Simulation summary

We ran WC+SOC on SnWTe₄ in P3m1, trigonal (pressure: 1.5 GPa) (remark: doubtful: the result may have an error that comes from the set-up or the analysis) and found that its D(E) averaged from about 0.2 eV below to about 0.2 eV above EF is 0.613 states/eV per atom.
We ran DFT (r2SCAN) on Ge₅Si in P3̄m1, trigonal (under biaxial strain of -2% in the (0001) plane) and found that its strain perpendicular to the (0001) plane is 0.541 %.
We ran GLLB-SC on cubic perovskite CdKF₃ (pressure: 12 GPa) (remark: doubtful) and found that its harmonic average of the effective mass of holes over crystal directions is 0.413 m_0.
We ran DFT (LDA) on TaAu₃S₂Te₂ in Cmm2, orthorhombic (under biaxial strain of -2.4% in the (010) plane) and found that its electron effective mass m* is 0.25 m_0.